L12 PtCu$_{3}$ (111), 8.5 Å film; r2SCAN meta-GGA; ⟨d$_{NN}$⟩: 2.574 Å; separation of the film's two opposite outermost atomic planes: 6.364 Å; shortest interatomic distance: 2.561 Å
Sc6PtSn2 (P31m), Sb substituting for Sn, 1 in 12; DFT (PBEsol); substitution energy E$_{sub}$: -0.50 eV
Ta$_{5}$Co (100) (C2/m), 9.6 Å film; HSE12s; theoretical energy band gap: 0.00 eV
Sr5Ca (P4/mmm), (101) surface, 13.2 Å film; r2SCAN meta-GGA; specific surface energy: 0.43 J/m^2